First-principles data

| crystal | symmetry | functional | absorptive part of the interband relative permittivity at 3 eV | absorptive part of the interband relative permittivity at 5 eV |
|---|---|---|---|---|
| Zn2Ga3Al4 | C2/m | r2SCAN | 6.3 | 1.1 |